Computed values

Formula	Space group	System	Functional	Remark	Result
Hf4Zr3C2N5	I4mm	P substituting for N (site 5 of 5), 20% P	PBEsol	-	DOS near E$_{F}$ (about ±0.4 eV) 0.290 states/eV per atom
Hf$_{3}$Se$_{6}$Te$_{4}$Zr$_{2}$	P3m1	-	r2SCAN	-	DOS near E$_{F}$ (about ±0.4 eV) 0.201 states/eV per atom
B$_{2}$Nb$_{3}$	P4/mbm	-	HSE06	-	DOS near E$_{F}$ (about ±0.4 eV) 0.240 states/eV per atom
molybdenum phosphide	P3m1	$\mathrm{Bi_{Mo}}$, sublattice concentration 1/18	OFR2	-	DOS near E$_{F}$ (about ±0.4 eV) 0.409 states/eV per atom
CdCu$_{2}$Yb$_{5}$	I4/mcm	$\mathrm{V_{Yb}}^{0}$ (14-fold site), supercell size: 32 atoms	r2SCAN	doubtful: the average over energy may be far from the value at the Fermi level itself, and can even change the other way	DOS near E$_{F}$ (about ±0.4 eV) 6.642 states/eV per atom
Ta$_{8}$V	I4/mmm	$\mathrm{Hf_{Ta}}$ (14-fold site), sublattice concentration 1/24	SG4	-	DOS near E$_{F}$ (about ±0.4 eV) 1.411 states/eV per atom
Ni$_{3}$W	Pm$\bar{3}$n	$\mathrm{Pt_{Ni}}$, with 4.17% platinum	AM05	-	DOS near E$_{F}$ (about ±0.4 eV) 0.423 states/eV per atom
N$_{5}$Ta$_{4}$V	P$\bar{6}$m2	$\mathrm{Vac_{Ta}}^{0}$ (site 2 of 2), supercell size: 40 atoms	r2SCAN	-	DOS near E$_{F}$ (about ±0.4 eV) 0.156 states/eV per atom; electron spin polarization in an energy window around E$_{F}$ 9.51 %; cell spin magnetic moment 1.16 μ_B; largest on-site spin moment 0.471 μ_B
AuNNb$_{3}$	R$\bar{3}$m	-	r2SCAN	-	DOS near E$_{F}$ (about ±0.4 eV) 0.702 states/eV per atom
TaAu4	C2/m	Cr substituting for Ta, 1 in 6	AM05	-	DOS near E$_{F}$ (about ±0.4 eV) 0.574 states/eV per atom; electron spin polarization in an energy window around E$_{F}$ 6.56 %; cell spin magnetic moment 4.436 μ_B; largest on-site spin moment 3.886 μ_B
N$_{4}$RuTiZr$_{2}$	P2$_{1}$/m	$\mathrm{Ti_{Zr}}^{0}$ (site 1 of 2), supercell size: 32 atoms	PBEsol	-	DOS near E$_{F}$ (about ±0.4 eV) 0.280 states/eV per atom
IrSiTi	Pnma	$\mathrm{Co_{Ti}}$, sublattice concentration 1/8	PBEsol	-	DOS near E$_{F}$ (about ±0.4 eV) 0.652 states/eV per atom; electron spin polarization in an energy window around E$_{F}$ 1.07 %; cell spin magnetic moment 0.380 μ_B; largest on-site spin moment 0.431 μ_B